Computed values

- tetragonal Au5GeSb4 (I4/mmm): r²SCAN elastic modulus c11 121 GPa, elastic modulus c12 106 GPa, elastic modulus c13 49.7 GPa, elastic modulus c33 174 GPa, elastic modulus c44 6.1 GPa, elastic modulus c66 67.2 GPa
- hexagonal LiRbSeO4 (P6_3): r²SCAN elastic modulus c11 47.8 GPa, elastic modulus c12 25.8 GPa, elastic modulus c13 22.4 GPa, elastic modulus c33 74.6 GPa, elastic modulus c44 21.6 GPa